When Nb(CH3)2 on Si-terminated NbSi2(10-12) is calculated with rev-vdW-DF2 (remark: a bond is so stretched that an adsorbate may be little more than its pieces), the q_ads (Bader) is -0.23 e, the ΔΦ upon adsorption (1 adsorbate per 1.53 nm²) is -0.63 eV and the highest unscaled harmonic adsorbate frequency ω_max is 3030 cm-1.

When Cu4 Se3 Tl1 (P4/mmm, No. 123) (r2SCAN-optimized geometry) is calculated with PBEsol + Boltzmann transport with a constant relaxation time (remark: the same calculation in r2SCAN missed its lab check on Hall coefficients for a constant mean free path; the mean Hall coefficient's sign depends on the scattering that is assumed; so anisotropic that a polycrystal's value can lie far from the mean), the ordinary R_H at 295 K (H ∥ a, low-field limit, negative if electron-like) is -6.16 ×10⁻¹⁰ m³/C, the ordinary Hall coefficient R_0 in the low-field limit (T = 295 K, H ∥ c, negative for electrons) is 2.61 ×10⁻¹⁰ m³/C and the ordinary R_H at 295 K (low-field limit, directional average, negative if electron-like) is -3.24 ×10⁻¹⁰ m³/C.

When CoSi2(111)-Si surface carrying an atomic C adlayer (surface cell area 1.12 nm²) is calculated with rev-vdW-DF2 (remark: the surface itself rearranges; at best metastable in rev-vdW-DF2; may be far too high, as forms that rebuild the surface were set aside), the work function Φ at 11.7 nm⁻² is 4.42 eV and the layer-averaged Bader charge of the adsorbates at a surface density of 11.7 nm⁻² is -2.13 e.

We ran r²SCAN ΔSCF on r²SCAN+rVV10 geometries on a surface Ru atom (bonded to H and 9 Ru; 1.2 Å below the adsorbate-free surface's top heavy atom; one of 2 alike) beside reacted GaEt3 (split into C4H10Ga (on Ru) and C2H5 (on Ru)) on Ru(0001) slab with an ordered (2×2) overlayer of O adatoms in threefold hcp positions (¼ monolayer) (at a coverage of 0.99/nm²) (remark: its lab check passed, but had no case like this; other products may be lower) and found that its Ru 3d5/2 binding energy (referenced to the Fermi level, calibrated to one measured line) is 279.57 eV, its ΔE_B(Ru 3d5/2) relative to the substrate line is -0.42 eV, its Ru 3d5/2 BE shift from the substrate line (initial-state part only) is -0.38 eV and its final-state term of ΔE_B(Ru 3d5/2) relative to the substrate peak is -0.04 eV.

When one Mn atom on suspended single-layer 1T-HfSe2 with a closest-spaced pair of V_Se, one per face is calculated with RPBE on r²SCAN+rVV10 geometries (remark: not checked against measurements; the top is a crossing of two electronic states; the empty opening is metastable; assumes that the spin changes freely), the penetration barrier through the sheet from the landing site is 1.25 eV.

We ran HSE06 (partly with r²SCAN force constants) + T-matrix and Boltzmann transport on a Ba substitutional on Al (Ba(Al)) in alpha-Al2O3 (R-3c, No. 167) (orientationally averaged, 1×10²⁰ cm⁻³ defects in the -1 charge state, Ba displaced from the lattice site on relaxation, without phonon–carrier scattering) (remark: the same calculation in r2SCAN missed its lab check on dopants that give free carriers; the defect's scattering is probably a little low) and found that its lattice thermal conductivity at 300 K with a boundary scattering length of 20 nm is 9.74 W/(m K), its lattice thermal conductivity at 300 K with a boundary scattering length of 100 nm is 14.4 W/(m K) and its lattice thermal conductivity at 300 K with a boundary scattering length of 1000 nm is 20.3 W/(m K).

When the gas-phase dissociation SnF4(SMe2)⁻ → SnF3(SMe2) + F⁻ is calculated with ωB97M-V//ωB97X-D3(BJ) (remark: not checked against measurements), the dissociation energy at 0 K is 3.15 eV.

We ran r²SCAN+rVV10 on a free-standing (111) film of 5 cation layers cut from polar orthorhombic (Pca21) Hf0.5Zr0.5O2 (polar axis c, Hf and Zr in alternate planes, with 1 × (NH2⁻ added on the positive face and H⁺ added on the negative face) per 45 Å² cell) (remark: not checked against measurements) and found that its mean distance from NH2 to its 2 neighboring cations at the surface with positive polarization charge is 2.32 Å, its average QTAIM charge of NH2 with 2 cation neighbors at the surface with positive polarization charge is -0.61 e, its mean cation–O bond length for 2-coordinate O on the positively polarized surface is 2.02 Å, its average net atomic charge (Bader) of oxygen with 2 cation neighbors at the polarization's positive face is -1.27 e, its mean cation–O bond length for 3-coordinate O on the positively polarized surface is 2.18 Å and its average net atomic charge (Bader) of oxygen with 3 cation neighbors at the polarization's positive face is -1.33 e.

We ran HSE06 ΔSCF on r²SCAN geometries on the H–O complex (H(i)–O(i)) in Ga1 In1 O4 Zn1 (P2/m, No. 10) (Ga and Zn ordered in rows, charge +1, on the O site with 1 Ga at 1.94 Å and 3 In at 2.21 to 2.23 Å, atom: Ga with 5 O at 1.86 to 2.11 Å, 2.4 Å from the defect) (remark: such values missed their lab check, which had only other elements) and found that its ΔE_B(Ga 2p) relative to the perfect crystal is 0.64 eV.

We ran DFT-r2SCAN on HfO2:Ce (6.25 cat%) in the monoclinic P21/c phase (film constrained in plane to the (111) net of the polar phase, biaxially strained by +3%, own lowest-energy orientation, alloy modeled by one Hf30Ce2O64 SQS) (remark: not checked against measurements) and found that its shortest edge length of the pseudo-cubic unit cell is 5.004 Å, its middle pseudocubic lattice parameter is 5.170 Å and its largest pseudocubic lattice parameter is 5.353 Å.

We ran DFT-r2SCAN on an Au substitutional on Si (Au(Si)) in β-Si3N4 (ground-state configuration in each charge state) (remark: not checked against measurements) and found that its transition level ε(3-/2-) measured from the VBM is 2.72 eV, its dε(-2/-3)/dP, referenced to the VBM is -6 meV/GPa and its pressure coefficient of E_C − ε(-2/-3) is 21 meV/GPa.

When the reaction OH* + nPrCOOH → C4H7O2* + H2O (nPrCOOH = butanoic acid) on amorphous SiO2 surface with an OH density of 4.1 nm⁻² (1.45 nm² supercell) is calculated with rev-vdW-DF2//r²SCAN+rVV10 (remark: not checked against measurements; one patch of a glass that a learned potential made; the slab has a lower form), the ΔE_r for forming the adsorbed products from the non-interacting reactants is -0.63 eV, the reaction energy from the separated reactants to the separated products is -0.03 eV and the energy cost of desorbing the volatile by-product is 0.61 eV.

When the step edge parallel to [1-10] between (110) terraces of Mo1 Si2 (C11b structure, unreconstructed, one layer high, from the vicinal (2 2 -1) surface with terraces 15.6 Å wide, third lowest-energy edge termination in PBEsol at midway chemical potentials, whose least coordinated atom is Mo with 5 neighbours, with 1 fewer Si atom per period than the crystal and its terraces would have) is calculated with DFT-PBEsol, the reduction in step energy per period due to relaxation is 169 meV, the broken-bond count per step-edge repeat length (terrace contribution subtracted, neighbour cut-off 3.13 Å) is 4, the repeat distance along the step is 4.51 Å and the h_step is 2.26 Å.

When CHCHC adsorbed on Si-terminated HfSi(210) (axes b < c < a) is calculated with rev-vdW-DF2, the shortest C–Si bond length between adsorbate and surface is 1.92 Å, the shortest C–Hf bond length between adsorbate and surface is 2.15 Å, the longest C–C bond in the adsorbed species is 1.45 Å and the longest C-H bond length in the adsorbate is 1.11 Å.

When the bimolecular gas-phase abstraction step CH3 + HfCl4 → CH3Cl + HfCl3 is calculated with PBE0-D3(BJ)//ωB97X-D3(BJ) (remark: the same calculation in ωB97M-V missed its lab check on transition metals' reaction enthalpies; strong spin-orbit coupling is left out), the Δ_rH(298 K) is 143.6 kJ mol⁻¹.

We ran r²SCAN+rVV10//rev-vdW-DF2 on the reaction Ir(Me-amd)(CO)2* → Ir(CO)2* + Me-amd* on Al/Ir-terminated IrAl(110) (Me-amd: N,N'-dimethylacetamidinate) (remark: this method puts whole depositions too far uphill) and found that its reaction energy for separately adsorbed reactants and products is -0.43 eV.